Simulation summary

We ran r2SCAN on Tb(CH$_3$ON)$_2$(HCO$_2$)$_3$ (space group C2) and found that its electrons per atom (filled shells, C 2p) is 2.0, its band centre from the valence band top (filled shells, C 2p) is -5.58 eV, its electrons per atom (filled shells, O 2p) is 4.7 and its band centre from the valence band top (filled shells, O 2p) is -2.71 eV.

We ran r2SCAN on Bi$_2$Hf$_2$Ni$_4$Sb$_2$Zr (space group I$\bar{4}$2m) and found that its electrons per atom (filled shells, Bi 6s) is 1.6, its band centre from the valence band top (filled shells, Bi 6s) is -11.50 eV, its electrons per atom (filled shells, Bi 6p) is 3.6, its band centre from the valence band top (filled shells, Bi 6p) is -3.30 eV, its electrons per atom (filled shells, Sb 5s) is 1.6 and its band centre from the valence band top (filled shells, Sb 5s) is -9.74 eV.

When ordered BaAu$_2$Ga$_{1.5}$Al$_{0.5}$ (space group P$\bar{4}$m2) is calculated with r2SCAN, the electrons per atom (filled shells, Ba 5p) is 6.0, the band centre from the Fermi level (filled shells, Ba 5p) is -13.47 eV, the electrons per atom (filled shells, Au 5d) is 9.6, the band centre from the Fermi level (filled shells, Au 5d) is -4.95 eV, the electrons per atom (filled shells, Ga 4s) is 1.5 and the band centre from the Fermi level (filled shells, Ga 4s) is -6.12 eV.

We ran r2SCAN on HfRh$_2$Zr$_6$ (space group C2/m) and found that its electrons per atom (filled shells, Hf 5d) is 2.9, its band centre from the Fermi level (filled shells, Hf 5d) is -2.18 eV, its electrons per atom (filled shells, Zr 4d) is 3.1, its band centre from the Fermi level (filled shells, Zr 4d) is -1.72 eV, its electrons per atom (filled shells, Rh 4d) is 8.3 and its band centre from the Fermi level (filled shells, Rh 4d) is -3.12 eV.

When Bi$_2$MgTe$_4$ (space group R$\bar{3}$m) is calculated with r2SCAN+rVV10, the electrons per atom (filled shells, Bi 6s) is 2.0, the band centre from the valence band top (filled shells, Bi 6s) is -10.84 eV, the electrons per atom (filled shells, Bi 6p) is 2.6, the electrons per atom (filled shells, Te 5s) is 1.9, the band centre from the valence band top (filled shells, Te 5s) is -10.73 eV and the electrons per atom (filled shells, Te 5p) is 4.6.

When Y3NiHg2In3 (space group P-62m) is calculated with r2SCAN, the electrons per atom (filled shells, In 5s) is 1.2, the band centre from the Fermi level (filled shells, In 5s) is -5.93 eV, the electrons per atom (filled shells, In 5p) is 2.6 and the band centre from the Fermi level (filled shells, In 5p) is -2.66 eV.

When Cs$_2$Np$_3$PbS$_8$ (space group R3m) is calculated with r2SCAN+rVV10, the electrons per atom (filled shells, Cs 5p) is 6.0, the band centre from the valence band top (filled shells, Cs 5p) is -8.00 eV, the electrons per atom (filled shells, Pb 6s) is 1.9, the band centre from the valence band top (filled shells, Pb 6s) is -7.30 eV, the electrons per atom (filled shells, Pb 6p) is 1.6 and the electrons per atom (filled shells, Np 6d) is 2.3.

When ordered CdTe$_{0.5}$Se$_{0.25}$S$_{0.25}$ (space group I$\bar{4}$2m) is calculated with r2SCAN+rVV10, the electrons per atom (filled shells, Se 4p) is 5.2, the band centre from the valence band top (filled shells, Se 4p) is -2.21 eV, the electrons per atom (filled shells, S 3p) is 5.2 and the band centre from the valence band top (filled shells, S 3p) is -2.61 eV.

We ran r2SCAN+rVV10 on AsFrSn (space group P6$_3$mc) and found that its electrons per atom (filled shells, As 4p) is 3.8 and its band centre from the valence band top (filled shells, As 4p) is -2.70 eV.

When Cl$_6$Cs$_2$TlU (space group Pmmn) is calculated with r2SCAN+U, the electrons per atom (filled shells, U 5f) is 3.2, the band centre from the valence band top (filled shells, U 5f) is -0.09 eV, the electrons per atom (filled shells, Cl 3p) is 5.5 and the band centre from the valence band top (filled shells, Cl 3p) is -4.12 eV.

When AgZnF6 (space group P-31c) is calculated with r2SCAN, the electrons per atom (filled shells, Ag 4d) is 8.6, the band centre from the valence band top (filled shells, Ag 4d) is -4.74 eV, the electrons per atom (filled shells, Zn 3d) is 9.8, the band centre from the valence band top (filled shells, Zn 3d) is -3.98 eV, the electrons per atom (filled shells, F 2p) is 5.6 and the band centre from the valence band top (filled shells, F 2p) is -2.84 eV.

We ran r2SCAN+U+rVV10 on K3Mn2Br8 (space group R-3m) and found that its electrons per atom (filled shells, K 3p) is 6.0, its band centre from the Fermi level (filled shells, K 3p) is -12.70 eV, its electrons per atom (filled shells, Mn 3d) is 5.2, its band centre from the Fermi level (filled shells, Mn 3d) is -3.22 eV, its electrons per atom (filled shells, Br 4p) is 5.6 and its band centre from the Fermi level (filled shells, Br 4p) is -1.74 eV.

We ran r2SCAN on Sc2Ru3Ga2 (space group C2/m) and found that its electrons per atom (filled shells, Sc 3d) is 1.8, its band centre from the Fermi level (filled shells, Sc 3d) is -2.15 eV, its electrons per atom (filled shells, Ru 4d) is 7.4, its band centre from the Fermi level (filled shells, Ru 4d) is -2.27 eV, its electrons per atom (filled shells, Ga 4s) is 1.1 and its band centre from the Fermi level (filled shells, Ga 4s) is -7.33 eV.

We ran r2SCAN+U on CuMg14NiO16 (space group Pmmm) and found that its electrons per atom (filled shells, Cu 3d) is 9.2, its band centre from the valence band top (filled shells, Cu 3d) is -3.88 eV, its electrons per atom (filled shells, Ni 3d) is 8.2, its band centre from the valence band top (filled shells, Ni 3d) is -3.07 eV, its electrons per atom (filled shells, O 2p) is 5.5 and its band centre from the valence band top (filled shells, O 2p) is -2.97 eV.

We ran r2SCAN+rVV10 on C$_9$H$_9$FN$_2$O (space group P$\bar{1}$) and found that its electrons per atom (filled shells, C 2p) is 2.7, its band centre from the valence band top (filled shells, C 2p) is -5.01 eV, its electrons per atom (filled shells, H 1s) is 0.7, its band centre from the valence band top (filled shells, H 1s) is -5.87 eV, its electrons per atom (filled shells, O 2p) is 4.7 and its band centre from the valence band top (filled shells, O 2p) is -3.45 eV.

We ran r2SCAN on Bi$_2$ILuO$_4$ (space group P4/mmm) and found that its electrons per atom (filled shells, Lu 5d) is 1.1, its band centre from the valence band top (filled shells, Lu 5d) is -3.53 eV, its electrons per atom (filled shells, Lu 4f) is 14, its band centre from the valence band top (filled shells, Lu 4f) is -2.70 eV, its electrons per atom (filled shells, Bi 6s) is 1.7 and its band centre from the valence band top (filled shells, Bi 6s) is -8.71 eV.